the insertion of Ga(CH3) into H3C-GeH3 by CCSD(T) (PySCF, basis: cc-pV(T+d)Z) => ΔrE -89.06 kJ/mol
atom of carbon inserted among 3 Hf and 4 Si neighbours in a void of the amorphous Hf0.50Si0.50 contact film on Si (sample no. 3, site no. 2) by r2SCAN (remark: the film changed) => dopant-induced volume change -5.14 Å^3, residual energy (dopant removed) -0.76 eV, residual volume change after dopant removal (absolute value) 11 Å^3
reaction in which AlBr inserts into the bond between H3Si and chlorine by CCSD(T) at the basis limit => complex binding energy 12.23 kJ/mol, energy barrier of the insertion reaction 71.35 kJ/mol, ΔrE -136.78 kJ/mol
O_ads on V/Hf(0001) capped with one monolayer of Ti (strain = -7.5%) by the mean of r²SCAN and BEEF-vdW (remark: a layer is far from its own lattice) => adsorption energy E_ads of O at 1/4 monolayer -6.23 eV, energy to exchange the top two layers with adsorbed oxygen 0.38 eV per atom
Sb migration along the Si⁰–Si²⁺–O path at a thick Si(001)/SiO2 interface (model C, entry 30, Si–Si bond length 2.33 Å, Si–O–Si bond angle 141°) by HSE06 (CP2K, on relaxed structures, auxiliary basis: admm-tz2p) => ΔEf referenced to the same atom in the Si crystal 3.34 eV
Si diffusion step along Si(0)-Si(II)-O at the Si(001)-SiO2 boundary strained by +7.0% (structure B, entry 46, 2.34 Å Si-Si bond, 150° Si-O-Si angle) by r²SCAN (CP2K, relaxed) => total-energy change for the migration step 0.150 eV
O/Ir(1 ML)/Pt/Os(0001) by HSE06 (our DFT code, free layers: 2, k points: 12, layers: 6) => adsorption energy E_ads of O at 1/4 monolayer -2.39 eV, ΔWF at 1/4 ML coverage 0.22 eV
B for Si in plane 2 (site 1, with 2 Ge and 2 Si as neighbours) at a contact of amorphous Ti0.33(Si,Ge)0.67 on Si0.5Ge0.5, sample 2 by HSE06 + spin-orbit coupling => segregation energy E_seg from the bulk -0.1 eV, electron barrier height shift 0.374 eV
a (11-22) grain boundary in Ru with C in hole 2 and C in hole 3 by r²SCAN (our DFT code, on a learned potential's structure, mesh ang: 32) => per-defect segregation energy -0.9 eV, grain boundary energy per unit area -0.42 J m⁻²
Sn-for-Si substitution at plane 4, site 1 (4-fold coordinated by Si) in a-Ti0.50Si0.50-on-Si contact sample 14 by HSE06 (our DFT code, unrelaxed, k points: 2, spin orbit: False) => segregation energy E_seg from the bulk -0.04 eV, electron barrier height shift -0.008 eV
Sn-for-Si substitution at plane 3, site 1 (4-fold coordinated by Si) in a-Mo0.33Si0.67-on-Si contact sample 3 by r2SCAN => dopant-induced volume change 5.97 Å^3, residual energy (dopant removed) 0.00052 eV, residual volume change after dopant removal (absolute value) 0.14 Å^3
a Σ19(331) grain boundary in Rh, second form, with H in hole 2 and O for its tight atom, in a 3-fold cell by r2SCAN => per-defect segregation energy -0.54 eV, grain boundary energy per unit area 1.03 J m⁻², excess volume Vex 0.569 Å, grain boundary specific resistivity 0.545 fΩ m²
a-Ti0.33(Si,Ge)0.67/Si0.5Ge0.5 contact sample 2 with Ga incorporated on Ge site 3 (layer 1, neighbouring atoms: 1 Ti, 2 Ge, 1 Si) by r²SCAN (our DFT code, unrelaxed, k points: 2) => segregation energy E_seg from the bulk -0.05 eV, electron barrier height shift 0.206 eV
B for Si in plane 2 (site 1, with 4 Si as neighbours) at a contact of amorphous Ti0.50Si0.50 on Si, sample 23 by r2SCAN => dopant-induced volume change -9.98 Å^3, residual energy (dopant removed) 8e-05 eV, residual volume change after dopant removal (absolute value) 0.11 Å^3
As_Si at the a-Ti0.50(Si,Ge)0.50/Si0.5Ge0.5 contact (sample 6, plane 3, site 1, neighbours: 2 Ge, 2 Si) by r2SCAN => dopant-induced volume change 1.71 Å^3, residual energy (dopant removed) 0.0017 eV, residual volume change after dopant removal (absolute value) 0.18 Å^3
O–Si⁴⁺–O hop of C around site 79 (∠Si–O–Si = 137° and 138°) in model A of a-SiO2 by HSE06 (VASP, on relaxed structures, arrangements: 3, test path: True) => activation energy for migration 2.84 eV
2-fold supercell of the Σ5(210) grain boundary in copper with sulfur replacing the host atom at the small-volume site by r²SCAN (VASP, on a learned potential's structure, coarse mesh) => per-defect segregation energy -1.05 eV, grain boundary energy per unit area 0.42 J m⁻²
Ir Σ11(113) GB + N_i (site 1, 2× supercell) by LDA (VASP, on a learned potential's structure, spin orbit: True) => per-defect segregation energy 0.19 eV, grain boundary energy per unit area 0.73 J m⁻²
C- and O-decorated Σ5(210) CSL boundary in Cu (configuration 2, C both in interstitial position 1 and on the large-volume host site, O in interstitial positions 2 and 3) by r2SCAN => per-defect segregation energy -1.14 eV, grain boundary energy per unit area -1.45 J m⁻², excess volume Vex 1.46 Å, grain boundary specific resistivity 2.088 fΩ m²
S for Si in plane 2 (site 4, with 1 Co and 4 Si as neighbours) at a contact of amorphous Co0.50Si0.50 on Si, sample 2 by r2SCAN => dopant-induced volume change 6.00 Å^3, residual energy (dopant removed) 0.00027 eV, residual volume change after dopant removal (absolute value) 0.040 Å^3
phosphorus dopant replacing silicon at film site 9, next to 6 Ti and 3 Si atoms, in sample 1 of an amorphous Ti0.50Si0.50 contact to silicon by HSE06 (VASP, unrelaxed, k points: 2) => segregation energy E_seg from the bulk -0.97 eV, electron barrier height shift 0.012 eV
Se_Si at the a-Ti0.50(Si,Ge)0.50/Si0.5Ge0.5 contact (sample 13, plane 5, site 2, neighbours: 1 Ge, 3 Si) by r2SCAN => dopant-induced volume change 7.31 Å^3, residual energy (dopant removed) 0.00065 eV, residual volume change after dopant removal (absolute value) 0.086 Å^3
monolayer Pd/Rh(111) surface with adsorbed oxygen by BEEF-vdW (Quantum ESPRESSO, free layers: 2, k points: 12, layers: 4) => adsorption energy E_ads of O at 1/4 monolayer -0.81 eV, adsorption energy E_ads of the O added between 1/4 and 1/2 ML -0.09 eV
(11-23) grain boundary in ruthenium containing a monovacancy at its compressed site by r²SCAN (CP2K, on a learned potential's structure, mesh ang: 28, transmission mesh ang: 130) => grain boundary specific resistivity 0.752 fΩ m²
O_ads on Pd(111) covered with one monolayer of Ru (strain = -2%) by r²SCAN (our DFT code, free layers: 2, k points: 12, layers: 4) => adsorption energy E_ads of O at 1/4 monolayer -3.20 eV
O hopping along O-Si⁴⁺-O in amorphous SiO2, model B (around 60: Si-O-Si 130° and 141°) by HSE06 (VASP, on relaxed structures, arrangements: 3, test path: True) => activation energy for migration 2.45 eV
Ru (10-15) GB with C_i (site 1) + O_Ru (tight site) by r2SCAN => per-defect segregation energy -1.81 eV, excess volume Vex 0.525 Å
O/Nb(110) system after a total O2 exposure of 13.1 L at T = 400 K by BEEF-vdW (VASP) => adsorption energy of the last-adsorbed oxygen atoms -3.38 eV, integral adsorption energy per O atom -4.22 eV
O/Mo(1 ML)/Pt/Pd(111) by RPA (GPAW, free layers: 2, layers: 4) => adsorption energy E_ads of O at 1/4 monolayer -4.15 eV, adsorption energy E_ads of the O added between 1/4 and 1/2 ML -4.27 eV
Mo Σ7(123) GB with a tight-site vacancy in a 2-fold supercell by HSE06 (our DFT code, on a learned potential's structure, coarse mesh) => per-defect segregation energy -1.81 eV, grain boundary energy per unit area 3.008 J m⁻²
oxygen on Ir(111), after 100 L of O2 at 300 K by kinetic Monte Carlo on the mean of r²SCAN and BEEF-vdW (remark: a bulk oxide is more stable) => O_ads coverage 0.53 ML
SiO leaving H3Si-OSiF by MP2 (Psi4, basis: jun-cc-pV(Q+d)Z) => barrier height 1.797 eV